Within SevenNet-0 (machine-learned potential), a Hf3 Ni1 Ru2(110) slab in P4/mmm (film 11.3 angstroms in thickness) is found to have a surface energy σ of 1.54 J/m2.